DFT results

- AgZnCdAlS$_{4}$ (I$\bar{4}$): LDA ΔE$_{mix}$ vs. I$\bar{4}$2m AgZn$_{2}$AlS$_{4}$ and I$\bar{4}$2m AgCd$_{2}$AlS$_{4}$ -2.175 meV atom⁻¹, directional harmonic mean hole mass ⟨1/m$_{h}$*⟩⁻¹ 0.501 m_0, Hill shear modulus 22.85 GPa, Young's modulus (Voigt–Reuss–Hill average) 62.49 GPa, maximum zone-centre vibrational frequency of the computational cell 440.7 cm⁻¹, Poisson's ratio ν$_{H}$ in the Hill approximation 0.368